Computed values

[r²SCAN] AgBiO3 (silver bismuthate) (R-3): formation energy per atom = -0.66 eV atom⁻¹